Simulation summary

hydroxylated α-cristobalite SiO2(101) (single silanols, 4.9 OH/nm²), C atom (in C3H10N, which has no bond to the surface; bonded to 3 H and C) of reacted HNEtMe (turned into C3H10N (with H from the slab, with no bond to the surface)), coverage 0.61 × 10¹⁴ cm⁻²; HSE06 ΔSCF on r2SCAN+rVV10 geometries (remark: not checked against measurements; other products may be lower); core-level C 1s binding-energy shift (relative to C bonded to 3 H and C in gaseous HNEtMe): 0.43 eV